r²SCAN+rVV10//rev-vdW-DF2 gives Al(CH3)2Cl_ads on molybdenum (111) (remark: the same calculation in rev-vdW-DF2 missed its lab check on binding energies) a harmonic Gibbs free energy of adsorption at 10 Pa and 200 °C of -2.36 eV, a harmonic Gibbs free energy of adsorption at 10 Pa and 300 °C of -2.06 eV and a harmonic Gibbs free energy of adsorption at 10 Pa and 400 °C of -1.77 eV.